Calculated properties

We ran ωB97M-V/SMD//B3LYP-D4 with no outer waters on [La(C6H5O7)(OH)(H2O)5]⁻(aq) (square antiprismatic, singlet, ligand bound by 2 carboxyl O, protonated at alcohol O; ligand, in any protonation state: citrate) and found that its ligand carboxyl O–La Wiberg bond order is 0.31, its bond order between lanthanum and coordinated OH⁻ from Wiberg analysis is 0.51, its min. La–O(aqua) Wiberg bond order (WBO) is 0.18 and its highest WBI among the La–H2O bonds is 0.27.